DFT results

Q: What does PBEsol give for the band of the C-C stretch of CH3 bonded to C (mixed with the rock of CH3 bonded to C; the higher in wavenumber of 2 such; one mode per cell) at the reacting site after the step O-HfCl3* + iPrOH → O-HfCl2(OiPr)* + HCl (earlier: HfCl4 binds at O-H and loses Cl as HCl) on α-cristobalite SiO2(101) with 4.9 single silanols per nm² (1.6 nm² cell) (remark: not checked against measurements; another conformer than in r2SCAN+rVV10; the product may have lower forms; rough, from few k-points)?
A: The infrared intensity per cell, sum of the two in-plane polarizations is 27 km/mol.